With AMSET in r2SCAN with spin-orbit coupling, we obtain for 2H-WSe2 in P63/mmc (temperature: 300, carriers: holes, doping: 19) a S (AMSET, p = 10¹⁹ cm⁻³, T = 300 K) of 321 μV/K.